DFT results

With DFT (PBEsol), we obtain for the band of the O-H stretch of OH bonded to Ru and Si (one mode per cell) at the reacting site after the step O-H* + Ru(EtCp)(dmpd) → O-Ru(EtCp)* + Hdmpd (dmpd = 2,4-dimethylpentadienyl) on hydroxylated (101) face of α-cristobalite SiO2 with 4.9 OH nm⁻² present as single silanols (simulation cell of 1.6 nm²) (remark: not checked against measurements; the product may have lower forms) an IR band intensity per simulation cell (electric field along the surface normal) of 7.0 km/mol.
Calculations on the band of the Sb-H stretch of SbH2 bonded to Ge (2 modes per cell) at the reacting site after the step SbH3(g) → SbH2* + H* (at the two atoms of one dimer (bare Ge and bare Ge)) on Si(001)-(2×1):H surface (termination intact outside the sites involved) (simulation cell of 2.4 nm²) with DFT (PBEsol) (remark: not checked against measurements; the product may have lower forms) yield an IR band intensity per simulation cell (electric field along the surface normal) of 4.9 km/mol.